First-principles data

tetragonal zircon BVO (space group I4<sub>1</sub>/amd), (001) plane strained biaxially by +1.5% by DFT-r2SCAN -> energy difference ΔE with respect to the unstrained lattice 3.678 meV/atom, average of the two in-plane principal stresses (tension taken as positive) 2.639 GPa
monoclinic hafnia (space group P2<sub>1</sub>/c), +3.38% [001]/[010] shear strain by DFT-PBEsol -> energy difference ΔE with respect to the unstrained lattice 4.000 meV/atom, shearing stress (τ) 3.300 GPa
Sn<sub>2</sub>Ge<sub>2</sub>Se<sub>3</sub>Te (space group Pm), uniaxial [010] strain of +1.5% by rVV10 -> energy difference ΔE with respect to the unstrained lattice 0.770 meV/atom, axial stress under uniaxial loading (tensile positive) 0.570 GPa
AuZn<sub>5</sub> (space group P-62m), biaxially strained by -1.5% in the (0001) plane, cell otherwise fixed by MACE-MPA-0 (machine-learned potential) -> energy difference ΔE with respect to the unstrained lattice 4.368 meV/atom, average of the two in-plane principal stresses (tension taken as positive) -3.255 GPa
1T-VSe2 (space group P-3m1), +2% uniaxial strain along [0001] by DFT (LDA) (remark: doubtful) -> energy difference ΔE with respect to the unstrained lattice 0.487 meV/atom, axial stress under uniaxial loading (tensile positive) 0.694 GPa
β-hafnium molybdate, (001) plane strained biaxially by +1% by DFT-r2SCAN -> energy difference ΔE with respect to the unstrained lattice 1.596 meV/atom, average of the two in-plane principal stresses (tension taken as positive) 1.944 GPa
delafossite copper gallium oxide (space group R-3m), uniaxial [0001] strain of -0.8% by MACE-MPA-0 (machine-learned potential) -> energy difference ΔE with respect to the unstrained lattice 0.779 meV/atom, axial stress under uniaxial loading (tensile positive) -2.719 GPa
wurtzite ZnS (space group P63mc), +2% biaxial strain in the (10-10) plane, other dimensions held by vdW-DF-cx -> energy difference ΔE with respect to the unstrained lattice 8.397 meV/atom, average of the two in-plane principal stresses (tension taken as positive) 3.235 GPa
Ag<sub>2</sub>HgGeTe<sub>4</sub> (space group I-42m), (100) plane strained biaxially by +1.5% by PET-OMat-S+D3(BJ) (machine-learned potential) -> energy difference ΔE with respect to the unstrained lattice 1.479 meV/atom, average of the two in-plane principal stresses (tension taken as positive) 0.491 GPa
Ge<sub>2</sub>Si (space group P-3m1), (0001) plane strained biaxially by -1.5% by DFT-PBEsol -> energy difference ΔE with respect to the unstrained lattice 5.916 meV/atom, average of the two in-plane principal stresses (tension taken as positive) -2.973 GPa
silicon carbide (space group Cmmm), (001) plane strained biaxially by +1.6% by rev-vdW-DF2 -> energy difference ΔE with respect to the unstrained lattice 6.017 meV/atom, average of the two in-plane principal stresses (tension taken as positive) 4.096 GPa
Ga<sub>6</sub>Se<sub>5</sub>S (space group P3m1), uniaxial [1-100] strain of +0.8% by r²SCAN+D3(BJ) -> energy difference ΔE with respect to the unstrained lattice 0.462 meV/atom, axial stress under uniaxial loading (tensile positive) 0.768 GPa
beta-GaS (space group P63/mmc), -0.75% uniaxial strain along [0001] by DFT (LDA) -> energy difference ΔE with respect to the unstrained lattice 0.208 meV/atom, axial stress under uniaxial loading (tensile positive) -0.232 GPa
GeSi<sub>3</sub> (space group P-6m2), (0001) plane strained biaxially by -2% by r²SCAN-L -> energy difference ΔE with respect to the unstrained lattice 11.82 meV/atom, average of the two in-plane principal stresses (tension taken as positive) -4.806 GPa
Pd2AuZn3 (space group P4/mmm), +1% biaxial strain in the (001) plane by PET-OMAD-S (machine-learned potential) -> energy difference ΔE with respect to the unstrained lattice 0.617 meV/atom, average of the two in-plane principal stresses (tension taken as positive) 0.661 GPa
WSTe (space group R3m), biaxially strained by -1.5% in the (0001) plane, cell otherwise fixed by PET-MAD-S 1.6+D3(BJ) (machine-learned potential) -> energy difference ΔE with respect to the unstrained lattice 6.773 meV/atom, average of the two in-plane principal stresses (tension taken as positive) -3.593 GPa
In<sub>3</sub>GaSe<sub>2</sub>S<sub>2</sub> (space group R3m), (0001) plane strained biaxially by +1% by r²SCAN+D3(BJ)-ATM -> energy difference ΔE with respect to the unstrained lattice 1.671 meV/atom, average of the two in-plane principal stresses (tension taken as positive) 0.974 GPa
magnesium nitride (space group R-3c), uniaxial [0001] strain of -0.5% by PET-MAD-S 1.6+D3(BJ) (machine-learned potential) -> energy difference ΔE with respect to the unstrained lattice 0.169 meV/atom, axial stress under uniaxial loading (tensile positive) -0.908 GPa
Ca<sub>2</sub>PF (space group Pmmn), (001) plane strained biaxially by +3% by PBEsol+D3 -> energy difference ΔE with respect to the unstrained lattice 11.72 meV/atom, average of the two in-plane principal stresses (tension taken as positive) 2.854 GPa
ScGaAl<sub>2</sub>N<sub>4</sub> (space group Pmm2), biaxially strained by +4.5% in the (001) plane, cell otherwise fixed by DFT-r2SCAN -> energy difference ΔE with respect to the unstrained lattice 54.16 meV/atom, average of the two in-plane principal stresses (tension taken as positive) 15.39 GPa
Na<sub>2</sub>LaO<sub>6</sub>I (space group R-3), (11-20) plane strained biaxially by +1% by DFT-PBEsol -> energy difference ΔE with respect to the unstrained lattice 1.429 meV/atom, average of the two in-plane principal stresses (tension taken as positive) 1.625 GPa
CdInPSe (space group R3m), uniaxial [0001] strain of -4.5% by DFT-r2SCAN -> energy difference ΔE with respect to the unstrained lattice 15.27 meV/atom, axial stress under uniaxial loading (tensile positive) -3.810 GPa
B3 magnesium telluride, biaxially strained by +1.6% in the (001) plane, cell otherwise fixed by DFT-PBEsol -> energy difference ΔE with respect to the unstrained lattice 3.927 meV/atom, average of the two in-plane principal stresses (tension taken as positive) 1.164 GPa
Sn<sub>4</sub>Se<sub>3</sub>Te (space group R-3m), (0001) plane strained biaxially by +1.5% by PET-OMat-S (machine-learned potential) -> energy difference ΔE with respect to the unstrained lattice 2.222 meV/atom, average of the two in-plane principal stresses (tension taken as positive) 0.792 GPa